{"compound": "cubic KCo2F6", "space_group": "F-43m, #216", "method": "DFT-HSE06", "formation energy [eV atom⁻¹]": -2.51}
{"compound": "rhombohedral CaNb2N2", "space_group": "R-3m, #166", "method": "DFT-r2SCAN", "formation energy [eV atom⁻¹]": -1.13}
{"compound": "orthorhombic LuSBr", "space_group": "Pmmn, #59", "method": "DFT-r2SCAN", "formation energy [eV atom⁻¹]": -2.24}
{"compound": "monoclinic Ce2YbHfO6", "space_group": "P21/c, #14", "method": "r2SCAN+U", "formation energy [eV atom⁻¹]": -3.75}
{"compound": "triclinic KCrO2Cl2", "space_group": "P-1, #2", "method": "DFT-r2SCAN", "formation energy [eV atom⁻¹]": -1.82}
{"compound": "hexagonal Lu3Pt3AlSi2", "space_group": "P-62m, #189", "method": "DFT-PBE", "formation energy [eV atom⁻¹]": -1.12}
{"compound": "orthorhombic ZrPtGe", "space_group": "Pnma, #62", "method": "DFT-r2SCAN", "formation energy [eV atom⁻¹]": -1.06}
{"compound": "monoclinic Cs3CrCl6", "space_group": "P21/c, #14", "method": "DFT-PBE", "formation energy [eV atom⁻¹]": -1.72}
{"compound": "SnBrF", "space_group": "Cmce", "method": "r2SCAN+rVV10", "formation energy [eV atom⁻¹]": -1.65}
{"compound": "cubic YMgAg2", "space_group": "Fm-3m, #225", "system": "no spin", "method": "DFT-r2SCAN", "formation energy [eV atom⁻¹]": -0.29}
{"compound": "AgLaOS", "space_group": "P4/nmm", "method": "r2SCAN+D4", "formation energy [eV atom⁻¹]": -2.26}
{"compound": "orthorhombic Hg4SF2", "space_group": "Fmm2, #42", "method": "r2SCAN+D4", "formation energy [eV atom⁻¹]": -0.81}
{"compound": "monoclinic NaO2", "space_group": "P21/c, #14", "expt.": "NaO2 (Fm-3m): formation enthalpy = -260.2 kJ/mol, or -0.8989 eV/atom (298 K)", "method": "DFT-r2SCAN", "formation energy [eV atom⁻¹]": -0.85}
{"compound": "orthorhombic RbZnGa2As3", "space_group": "Immm, #71", "method": "r2SCAN+rVV10", "formation energy [eV atom⁻¹]": -0.37}
{"compound": "AgAsS2", "space_group": "Cc", "method": "DFT-r2SCAN", "formation energy [eV atom⁻¹]": -0.15}
{"compound": "orthorhombic SiAsH5", "space_group": "Cmc21, #36", "method": "r2SCAN+D4", "formation energy [eV atom⁻¹]": 0.04}
{"compound": "Li3Pt2", "space_group": "R-3m", "method": "DFT-r2SCAN", "formation energy [eV atom⁻¹]": -0.47}
{"compound": "NaOsO3", "space_group": "Pnma", "system": "no spin", "method": "DFT-r2SCAN", "formation energy [eV atom⁻¹]": -1.38}
{"compound": "tetragonal Na2AlBO4", "space_group": "I-4, #82", "method": "DFT-r2SCAN", "formation energy [eV atom⁻¹]": -2.58}
{"compound": "monoclinic Na11Pt2Au7", "space_group": "Cm, #8", "method": "DFT-r2SCAN", "formation energy [eV atom⁻¹]": -0.31}
{"compound": "ZnGaAlTe4", "space_group": "I-4", "method": "r2SCAN+rVV10", "formation energy [eV atom⁻¹]": -0.49}
{"compound": "LaRhSn", "space_group": "C2/m", "method": "DFT-r2SCAN", "formation energy [eV atom⁻¹]": -0.94}
{"compound": "Co4Fe5Ge3O16", "space_group": "Cm", "method": "r2SCAN+U", "formation energy [eV atom⁻¹]": -1.64}
{"compound": "trigonal Mn2F3", "space_group": "P-3m1, #164", "method": "r2SCAN+U", "formation energy [eV atom⁻¹]": -2.45}
{"compound": "monoclinic Li2Ni3RhO8", "space_group": "C2/m, #12", "method": "r2SCAN+U", "formation energy [eV atom⁻¹]": -1.26}
{"compound": "hexagonal InTaSe2", "space_group": "P-6m2, #187", "method": "r2SCAN+rVV10", "formation energy [eV atom⁻¹]": -0.75}
{"compound": "trigonal La2Co3", "space_group": "P-3m1, #164", "method": "DFT-PBE", "formation energy [eV atom⁻¹]": -0.04}
{"compound": "tetragonal BeSO4", "space_group": "I-4, #82", "expt.": "formation enthalpy = -288.05 kcal/mol (α, 298 K)", "method": "r2SCAN+rVV10", "formation energy [eV atom⁻¹]": -2.02}
{"compound": "Li4Sn3O8", "space_group": "C2/m", "method": "DFT-r2SCAN", "formation energy [eV atom⁻¹]": -1.94}
{"compound": "hexagonal ErCl3", "space_group": "P63/m, #176", "expt.": "ErCl3 (C2/m): formation enthalpy = -995 kJ/mol", "method": "DFT-r2SCAN", "formation energy [eV atom⁻¹]": -2.58}
{"compound": "monoclinic NiPt3", "space_group": "C2/m, #12", "method": "DFT-PBEsol", "formation energy [eV atom⁻¹]": -0.03}
{"compound": "rhombohedral LiCrVF6", "space_group": "R3, #146", "method": "DFT-r2SCAN", "formation energy [eV atom⁻¹]": -3.10}